optB88-vdW//r2SCAN+rVV10 predicts that the reaction Ru(tmm)(CO)3 → Ru(tmm)(CO)2* + CO (Ru(tmm)(CO)3 = tricarbonyl(trimethylenemethane)ruthenium) on aminated monoclinic HfO2(001), with 3.8 bridging NH2 and 3.8 bridging OH per nm² (1.06 nm² cell) (remark: r2SCAN+rVV10 missed its lab check on barriers; a lower path may exist; the slab has a lower form) has a transition-state level, with the zero of energy at the separated reactants of 0.89 eV.
rev-vdW-DF2//r2SCAN+rVV10 gives the reaction [C8H17S]* + RuO4 → [C8H17S]ORuO3* at a full inhibitor layer of 1-octanethiol (bound by OctSH → C8H17S* + ½ H2; 6.1 per nm²) on clean Cu(111) surface (1.48 nm² cell) (remark: not checked against measurements; from a constrained structure, not a true saddle; the top may be a constrained point on the way into the layer) a transition-state level, with the zero of energy at the separated reactants of 1.81 eV.
r2SCAN+rVV10 gives the reaction [C2H2N3]* + Mo(CO)6 → [C2H2N3]Mo(CO)5* + CO at a full inhibitor layer of 1,2,4-triazole (bound by triazole → C2H2N3* + ½ H2; 5.6 per nm²), less one molecule per cell, on bare TiN(100) (1.78 nm² cell) (remark: not checked against measurements; from a constrained structure, not a true saddle) a transition-state level, with the zero of energy at the separated reactants of 0.66 eV and a transition-state energy relative to the adsorbed state of 1.61 eV.
rev-vdW-DF2//r2SCAN+rVV10 predicts that the reaction Co(CO)3(NO) → Co(CO)3(NO)* (between the inhibitors) at a full inhibitor layer of (dimethylamino)trimethylsilane (bound by SiMe3(NMe2) → SiC5H14N* + ½ H2; 1.9 per nm²) on clean Ru(0001) surface (1.57 nm² cell) (remark: not checked against measurements; the inhibitors move aside, over an unknown barrier; the top may be a constrained point on the way into the layer) has a transition-state level, with the zero of energy at the separated reactants of 0.56 eV and a transition-state energy relative to the adsorbed state of 0.89 eV.
rev-vdW-DF2//r2SCAN+rVV10 predicts that the reaction [C6H5N]H* + Mo(NMe2)4 → [C6H5N]Mo(NMe2)3* + HNMe2 (Mo(NMe2)4 = tetrakis(dimethylamido)molybdenum) at a full inhibitor layer of aniline (bound by aniline → C6H6N* + ½ H2; 2.7 per nm²) on bare W(110) (1.48 nm² cell) (remark: not checked against measurements) has a transition-state level, with the zero of energy at the separated reactants of 0.75 eV, a transition-state energy relative to the adsorbed state of 1.46 eV, an energy change of reaction from isolated reactants to adsorbed products of -0.75 eV and an E(separated products) − E(separated reactants) of -0.38 eV.
r2SCAN+rVV10 gives the reaction [C12H28NSi]* + Mo(CO)6 → [C12H28NSi]Mo(CO)5* + CO at a full inhibitor layer of (dimethylamino)dimethyl(octyl)silane (bound by SiMe2(nOct)(NMe2) → SiC12H28N* + ½ H2; 2.6 per nm²) on bare Mo(110) (1.54 nm² cell) (remark: not checked against measurements; from a constrained structure, not a true saddle) a transition-state level, with the zero of energy at the separated reactants of 1.19 eV and a transition-state energy relative to the adsorbed state of 1.74 eV.
HSE06-D3(BJ)//r2SCAN+rVV10 gives the reaction Mo(MeCp)(CO)2(NO) → Mo(MeCp)(CO)(NO)* + CO (Mo(MeCp)(CO)2(NO) = dicarbonyl(methylcyclopentadienyl)(nitrosyl)molybdenum) at a full inhibitor layer of bis(dimethylamino)dimethylsilane (bound by SiMe2(NMe2)2 + H* → SiC4H12N* + C2H7N; 2.1 per nm²), less one molecule per cell, on amorphous SiO2 surface with an OH density of 4.1 nm⁻² (1.45 nm² cell) (remark: not checked against measurements; one patch of a glass that a learned potential made; the reference layer relaxed to a lower form; the slab has a lower form) a transition-state level, with the zero of energy at the separated reactants of 1.29 eV, a transition-state energy relative to the adsorbed state of 2.14 eV, a transition-state destabilization by the inhibitor (positive if raised), inhibited minus uninhibited surface at their respective best sites of 0.51 eV, an energy change of reaction from isolated reactants to adsorbed products of 1.21 eV and an E(separated products) − E(separated reactants) of 1.17 eV.
rev-vdW-DF2//r2SCAN+rVV10 predicts that the reaction Hf(NMe2)4 → Hf(NMe2)3* + NMe2* (Hf(NMe2)4 = tetrakis(dimethylamido)hafnium) at a full inhibitor layer of butanethiol (bound by BuSH → C4H9S* + H*; 3.6 per nm²) on bare CoSi2(111), ending in a Si-Co-Si trilayer (1.10 nm² cell) (remark: not checked against measurements; a surface atom is drawn up, over an unknown barrier; from a constrained structure, not a true saddle) has a transition-state level, with the zero of energy at the separated reactants of 4.59 eV, a transition-state energy relative to the adsorbed state of 5.32 eV and a transition-state destabilization by the inhibitor (positive if raised), inhibited minus uninhibited surface at their respective best sites of 7.18 eV.
optB88-vdW//r2SCAN+rVV10 gives the reaction O-H* + MoCl5 → O-MoCl4* + HCl at a full inhibitor layer of ethanol (bound by EtOH + OH* → C2H5O* + H2O; 3.4 per nm²), less one molecule per cell, on amorphous WO3 with 4.1 OH per nm² (a model of tungsten's native oxide) (1.46 nm² cell) (remark: not checked against measurements; a lower path may exist; from a constrained structure, not a true saddle; one patch of a glass that a learned potential made; the products lie above the transition state) a transition-state level, with the zero of energy at the separated reactants of -0.05 eV and a transition-state destabilization by the inhibitor (positive if raised), inhibited minus uninhibited surface at their respective best sites of 0.33 eV.
ωB97M-V//r2SCAN+rVV10 gives the reaction MoOF3* + H2 → MoHF3(OH)* on MoOF4-reacted amorphous MoO3 (4.1 OH/nm², molybdenum native-oxide model), i.e. after O-H* + MoOF4 → O-MoOF3* + HF (1.46 nm² cell) (remark: not checked against measurements; from a constrained structure, not a true saddle; one patch of a glass that a learned potential made; the precursor's own reaction is doubtful) a transition-state level, with the zero of energy at the separated reactants of 2.31 eV.
rev-vdW-DF2//r2SCAN+rVV10 predicts that the reaction O-[C3H9Si]* + WOCl4 → O-WCl4(O[C3H9Si])* at a full inhibitor layer of (dimethylamino)trimethylsilane (bound by SiMe3(NMe2) + H* → SiC3H9* + C2H7N; 2.7 per nm²) on amorphous Al2O3 surface with an OH density of 7.2 nm⁻² (1.11 nm² cell) (remark: not checked against measurements; one patch of a glass that a learned potential made; the slab has a lower form) has a transition-state level, with the zero of energy at the separated reactants of 0.91 eV, a transition-state energy relative to the adsorbed state of 1.48 eV and an energy change of reaction from isolated reactants to adsorbed products of -0.72 eV.